Calculated properties

hybrid DFT (HSE06) run on scheelite-type ScVO4 (I41/a), (001) surface, 10.6 Å film finished: surface energy per unit area = 0.52 J m-2